Computed values

When the (11-20) surface of Y3Sb2Se (P-3m1) (8.5 Å film) is calculated with N12 (remark: doubtful: it includes the strain energy of another functional's geometry), the specific surface energy is 0.96 J m⁻².